Simulation summary

We ran PBEsol on HSE06 geometries on the (Zn<sub>Si</sub> + F<sub>i</sub>) complex in silicon (charge +1, spin 1, about Cs symmetry, nucleus: F with 1 Si at 1.64 Å and 1 Zn at 2.09 Å, part of the defect, 3.1 Å from the atom with the most spin) (remark: the ground state is unsure; not fully relaxed; sensitive to the k-mesh; in a test radical the isotropic part was over 25% off the all-electron value) and found that its isotropic ¹⁹F hyperfine coupling a is -2.25 MHz and its axial ¹⁹F hyperfine coupling b (A∥ = a + 2b) is -1.44 MHz. We ran r2SCAN on HSE06 geometries on the (F<sub>O</sub> + F<sub>i</sub>) complex in monoclinic hafnium oxide (space group No. 14) (charge +1, spin 1/2, on the O site with 3 Hf at a mean 2.08 Å, about C1 symmetry, nucleus: F with 1 O at 2.13 Å, 3 Hf at 2.22 to 2.47 Å and 1 F at 2.29 Å, part of the defect, 2.13 Å from the atom with the most spin) (remark: a lower, rearranged state exists; in a test radical the isotropic part was over 25% off the all-electron value) and found that its isotropic ¹⁹F hyperfine coupling a is 326 MHz and its axial ¹⁹F hyperfine coupling b (A∥ = a + 2b) is 158 MHz. We ran DD-PBE0 on HSE06 geometries on the (F<sub>i</sub> + F<sub>i</sub>) complex in alpha-quartz silica (charge -1, spin 1/2, about C1 symmetry, nucleus: F with 1 Si at 1.70 Å, part of the defect, 2.46 Å from the atom with the most spin) (remark: this charge is never the stable one; HSE06, which gave the structure, may spread the hole too far) and found that its isotropic ¹⁹F hyperfine coupling a is -25.8 MHz, its axial ¹⁹F hyperfine coupling b (A∥ = a + 2b) is 4.76 MHz and its net spin on the atom (in its Voronoi cell) is -0.003 electrons.